DFT results

1. MnFe2F6 (P42/mnm): r2SCAN+U highest spin moment in any atom-centred sphere 4.22 μ_B, splitting between spin-up and spin-down bands averaged over the top 1 eV of filled states 0.046 eV, splitting between spin-up and spin-down bands averaged over the bottom 1 eV of empty states 0.019 eV, stabilization energy of the best altermagnetic state over the best competing magnetic state 3.6 meV per magnetic atom
2. MoCoRu2 (P4/mmm): r²SCAN highest spin moment in any atom-centred sphere 1.24 μ_B
3. tetragonal SrMn2Si2 (I4/mmm): r²SCAN highest spin moment in any atom-centred sphere 3.66 μ_B
4. monoclinic SrCa2RhO6 (P2_1/c): r²SCAN highest spin moment in any atom-centred sphere 1.28 μ_B, stabilization energy of the best altermagnetic state over the best competing magnetic state -5.6 meV per magnetic atom
5. cubic MnPtCuZn (F-43m): r²SCAN highest spin moment in any atom-centred sphere 3.95 μ_B
6. tetragonal spinel CoMn2O4: r2SCAN+U highest spin moment in any atom-centred sphere 3.33 μ_B, splitting between spin-up and spin-down bands averaged over the top 1 eV of filled states 0.031 eV, splitting between spin-up and spin-down bands averaged over the bottom 1 eV of empty states 0.015 eV, stabilization energy of the best altermagnetic state over the best competing magnetic state 0.3 meV per magnetic atom
7. monoclinic Na5Fe2(CO3)2(PO4)2 (Pm): r2SCAN+U highest spin moment in any atom-centred sphere 3.98 μ_B
8. CdMn2Cl6 (P-31m): r2SCAN+U+rVV10 highest spin moment in any atom-centred sphere 4.51 μ_B